Simulation summary

When Ge on Si's site next to interstitial H in diamond cubic Si (Fd-3m) (charge 0, spin 1/2, about C3v symmetry, nucleus: Si with 4 Si at 2.33 to 2.36 Å, 3.52 Å from the atom with the most spin, mean of 3 alike) is calculated with r²SCAN on HSE06 geometries (remark: this charge is never the stable one; probably depends on the cell's size), the net spin on the atom (in its Voronoi cell) is 0.013 electrons.